DFT results

Calculations on the reaction Mo((CH3)3CN)2(N(CH3)2)2* → Mo((CH3)3CN)2(CH3NCH2)(N(CH3)2)* + H* on Mo(110) precovered with 9.1 NH per nm² (1.75 nm² cell) with r²SCAN+rVV10//rev-vdW-DF2 (remark: the same calculation in rev-vdW-DF2 missed its lab check on clean surfaces' barriers; the layer rearranges into a higher form than its reference, and a lower one may exist) yield a transition-state energy referenced to the vapour-phase reactant of -0.88 eV.
With rev-vdW-DF2, we obtain for Al(CH3)2F(a) → Al(CH3)2(a) + F(a) on the Ru(0001) facet (remark: this method missed its lab check; only an estimate, as no saddle converged; a reactant or product has no intact minimum) a transition-state energy referenced to the vapour-phase reactant of -0.72 eV.
Calculations on N2H4* dissociation to 2 NH2* on the Rh(111) surface covered with 7.9 NH per nm² (1.01 nm² cell) with r²SCAN+rVV10//rev-vdW-DF2 (remark: the same calculation in rev-vdW-DF2 missed its lab check on clean surfaces' barriers; the barrier may be too high, as the path starts above the reactants' lowest state; the layer rearranges into a higher form than its reference, and a lower one may exist; any barrier to entering the layer is left out; the slab's lower magnetic state isn't used) yield a transition-state energy referenced to the vapour-phase reactant of 0.08 eV.